DFT results

Calculations on Cd1 Hg1 S1 Te1 (#160) with Stillinger-Weber (force field) yield a bulk modulus B0 of 48 GPa.